YTlGeI₆ in P312
functional: SevenNet-l3i5 (machine-learned potential)
Hill shear modulus: 4.53 GPa
VRH Young's modulus: 12.01 GPa
C11: 22.89 GPa
C12: 12.21 GPa
C13: 8.06 GPa
C33: 11.17 GPa

LuCuO₂ in R3̄m
functional: N12
Hill shear modulus: 40.17 GPa
VRH Young's modulus: 109.5 GPa
C11: 202.8 GPa
C12: 65.71 GPa
C13: 97.32 GPa

Cs₃FCl₂ in P3̄m1
functional: SevenNet-0 (machine-learned potential)
Hill shear modulus: 5.04 GPa
VRH Young's modulus: 13.60 GPa
C11: 21.25 GPa
C12: 14.52 GPa
C13: 11.20 GPa
C33: 20.18 GPa

BaAu in P63/mmc
functional: PET-OMAD-S (machine-learned potential)
Hill shear modulus: 15.27 GPa
VRH Young's modulus: 40.58 GPa
C11: 52.86 GPa
C12: 30.12 GPa
C13: 26.09 GPa
C33: 91.62 GPa

V₃Si₅Ge in C2
functional: MACE-MPA-0 (machine-learned potential)
Hill shear modulus: 139.7 GPa
VRH Young's modulus: 343.1 GPa
max. Γ phonon freq. (computed cell): 396.1 cm⁻¹
mixing enthalpy with respect to P6222 VGe₂ and P6222 VSi₂: 14.47 meV per atom
ν (Hill average): 0.228
polycrystalline longitudinal elastic wave velocity vl: 8.715 km s⁻¹

FePt2Sb in I4/mmm
functional: SevenNet-l3i5 (machine-learned potential)
Hill shear modulus: 29.81 GPa
VRH Young's modulus: 84.42 GPa
C11: 188.6 GPa
C12: 140.1 GPa
C13: 158.3 GPa
C33: 247.1 GPa

CaCrO₄ in I4₁/amd
functional: GGA-PBEsol
Hill shear modulus: 29.45 GPa
VRH Young's modulus: 78.44 GPa
C11: 143.9 GPa
C12: 23.26 GPa
C13: 47.61 GPa

RbPdO6Br in P312
functional: GGA-PBEsol
Hill shear modulus: 27.31 GPa
VRH Young's modulus: 70.88 GPa
C11: 164.2 GPa
C12: 74.44 GPa
C13: 20.34 GPa

Cu3BiSe4 in P-43m
functional: PET-OMat-S (machine-learned potential)
Hill shear modulus: 10.63 GPa
VRH Young's modulus: 30.06 GPa
C11: 69.89 GPa
C12: 52.36 GPa
C44: 12.09 GPa
ν (Hill average): 0.414

B₃As₂Sb in P3m1
functional: GGA-PBEsol
Hill shear modulus: 107.6 GPa
VRH Young's modulus: 251.0 GPa
C11: 277.1 GPa
C12: 53.21 GPa
C13: 41.06 GPa

HfS₂ in Fd3̄m
functional: r²SCAN
Hill shear modulus: 33.80 GPa
VRH Young's modulus: 82.58 GPa
C11: 81.44 GPa
C12: 33.43 GPa
C44: 42.52 GPa
max. Γ phonon freq. (computed cell): 338.1 cm⁻¹

Sc₅Co₄Pd in P4/mmm
functional: PET-OMat-S (machine-learned potential)
Hill shear modulus: 45.05 GPa
VRH Young's modulus: 119.0 GPa
C11: 165.2 GPa
C12: 70.49 GPa
C13: 92.22 GPa
C33: 159.4 GPa